Calculated properties

We ran rev-vdW-DF2 on CoCp adsorbed on Co(0001) and found that its d_min(Co_ads-Co_surf) is 2.26 Å, its r(Co–C) within the adsorbate is 2.11 Å and its adsorbate C–C bond length is 1.43 Å.